Sn3Te5Se (R3) by rVV10 -> density 6.238 g cm⁻³, average nearest-neighbor distance 3.000 Å, a-axis length 7.605 Å, cell parameter along the c axis 17.11 Å, average nearest-neighbor distance at the 6-coordinate Sn site 3.079 Å
Y4Ru3In (P4/mmm) by DFT (LDA) -> average volume per atom 19.9 Å^3/atom
hexagonal GdCuO<sub>2</sub> (P6<sub>3</sub>/mmc), P = 4.5 GPa by DD-r2SCANH -> magnetic moment 1.75 μB per atom
cubic VMo (Pm-3m) by DFT-PBEsol -> density of states N(E) averaged over approximately E<sub>F</sub> ± 0.4 eV 0.823 states/eV per atom, G<sub>VRH</sub> 77.28 GPa, Young's modulus E in the Hill approximation 209.7 GPa, highest Γ-point phonon frequency of the simulation cell 300.9 1/cm, mixing enthalpy (reference states: Mo and V, both in space group Im-3m) -125.1 meV per atom, ν<sub>VRH</sub> 0.357
macedonite (PbTiO<sub>3</sub>), +4.5% isotropic strain within the (110) plane by DFT-r2SCAN -> E<sub>strain</sub> 27.83 meV per atom, mean biaxial stress (tension positive) 7.408 GPa
RbK3Na2P2 (P3m1), on the lattice of RbK3Na2As2 by DFT-PBEsol -> calculated minimum direct band gap 0.259 eV
orthorhombic Pd<sub>2</sub>B (Pnnm) by DFT-r2SCAN -> density of states N(E) averaged over approximately E<sub>F</sub> ± 0.4 eV 0.253 states/eV per atom
monoclinic SrMg<sub>4</sub>S<sub>2</sub>O<sub>3</sub> (Cm) by DSH+SOC -> calculated band gap 4.24 eV
monoclinic CsGaSe<sub>2</sub> (C2/c), P = 1.5 GPa by DFT (LDA) -> average volume per atom 28.8 Å^3/atom
rhombohedral YNiAuZn (R3m) by DFT-r2SCAN -> density of states N(E) averaged over approximately E<sub>F</sub> ± 0.2 eV 0.547 states/eV per atom, mean Fermi speed 5.491 10⁵ m/s
BaSrH3Cl (C2/m) by DFT-HSE06 -> calculated minimum direct band gap 3.014 eV
KYIn2I6 (R3) by DFT-HSE06 -> highest Γ-point phonon frequency of the simulation cell 153.2 1/cm
triclinic SeS (P1), under biaxial strain of +3% in the (010) plane, other dimensions fixed by HSE06+D3 -> wavenumber of the lowest-lying optical phonon at the Brillouin zone centre (negative if imaginary) 51.36 1/cm
NaMoCl6 (R-3) by SCAN -> density of states N(E) averaged over approximately E<sub>F</sub> ± 0.2 eV 0.585 states/eV per atom, spin polarization around the Fermi energy 100 %, highest spin magnetic moment among all atomic sites 0.954 μB
cubic HfRhIrSn (F-43m) by DFT-r2SCAN -> heat of formation -0.70 eV atom⁻¹
trigonal Ba<sub>3</sub>HfZrTiO<sub>9</sub> (P3m1) by r2SCAN+D3(BJ)-ATM -> average high-frequency dielectric constant 4.847, zero-frequency electronic refractive index (directional average) 2.201, optical birefringence (extraordinary minus ordinary) -0.003